hybrid DFT (HSE06) predicts that TlGa₂AlAs₄ (I4̄) has a calculated smallest direct gap of 0.90 eV and a calculated band gap with SOC of 0.77 eV. DFT (r2SCAN) gives ThCo₂Si₂ (I4/mmm) an enthalpy of formation of -0.74 eV atom⁻¹.